{"compound": "Pt3Pd6TlCd2", "space_group": "C2/m", "method": "DFT-r2SCAN", "average distance between Cd and its 12 nearest neighbours [Å]": 2.838, "average distance between Tl and its 12 nearest neighbours [Å]": 2.846}
{"compound": "orthorhombic Mg2CdPd3Zn2", "space_group": "Immm", "method": "DFT-r2SCAN", "average distance between Cd and its 12 nearest neighbours [Å]": 2.858}